trisodium vanadate in No. 121; r2SCAN; cell volume per atom 14.6 Å³ per atom